Ba2InGa3Sn4 (P-4m2) by r2SCAN => Im ε$_{inter}$ at ħω = 3 eV 17, Im ε$_{inter}$ at ħω = 5 eV 4.9
monoclinic Sc$_2$MgF$_8$ (C2/m) by r2SCAN => splitting of the top two valence bands 0.09 eV
Y2Co14Ga3 (R3m) by r2SCAN => worst-axis resistivity scaling figure of merit ρ$_0$ × λ 21.2 ×10⁻¹⁶ Ω m², transport spin polarization 91 %
tetragonal SnAu$_4$Mg$_5$ (P4/mmm) by r2SCAN => bare plasma frequency ω$_{pl}$ 7.90 eV, rms Fermi velocity ⟨v_F²⟩^(1/2) 12.5 ×10⁵ m/s, electrical resistivity times electron MFP 10.3 ×10⁻¹⁶ Ω m², smallest principal plasma frequency 6.92 eV, ħω_p (max) 8.35 eV, resistivity–mean free path product along the best axis 9.38 ×10⁻¹⁶ Ω m²